Formula; Space group; Functional; Magnetization [T]
BaYbCo4O7; Cc; r2SCAN+U; 0.13